Computed values

Zr2Co2Sn (Cmmm), (110) face, 7.4 Å film; HSE06; density of states within about 0.2 eV of the Fermi energy: 0.455 states/eV per atom